Task: estimate the r2SCAN+rVV10 result for 4H-polytype SiC(0001̄) with a single H on each top C atom, after it has adsorbed 24.4 O per nm² (A = 0.98 nm² per surface cell) (remark: a rebuilt layer, which a real surface needn't reach; on the hexagonally stacked one of this polytype's two terraces; this method missed its lab check on level shifts).
Answer: vacuum-referenced VBM of the slab's upper half -5.56 eV and E_LUMO − E_vac for the upper half of the slab -3.40 eV

Q: What does r2SCAN+rVV10 give for the initially clean (11̄02) facet of α-phase Al₂O₃ with HF adsorbed to a surface density of 4.1 × 10¹⁴ molecules/cm² (A = 1.22 nm² per surface cell)?
A: The vacuum-referenced VBM of the slab's upper half is -8.13 eV and the E_LUMO − E_vac for the upper half of the slab is -2.47 eV.

Task: estimate the HSE06//r2SCAN+rVV10 result for Ge(100)-(2×1), with one H on each dimer atom, after replacing 6.3 H per nm² by Cl (1.28 nm² cell) (remark: r2SCAN+rVV10 missed its lab check on level shifts).
Answer: vacuum-referenced VBM of the slab's upper half -6.66 eV and E_LUMO − E_vac for the upper half of the slab -4.92 eV

Q: What does r2SCAN+rVV10 give for the β-Si₃N₄(0001) surface with OH and NH densities of 6.0 and 6.0 per nm², after 0.7 HF per nm² were adsorbed (A = 1.50 nm² per surface cell) (remark: the starting surface has a lower form)?
A: The vacuum-referenced VBM of the slab's upper half is -6.10 eV and the E_LUMO − E_vac for the upper half of the slab is -0.97 eV.